First-principles data

r2SCAN gives a Pt substitutional on Ag in AgCuAsO₄ (I4̄) (1 in every 4 substituted) a total magnetization of the cell of 3 Bohr magnetons and a maximum local spin moment of 0.563 Bohr magnetons.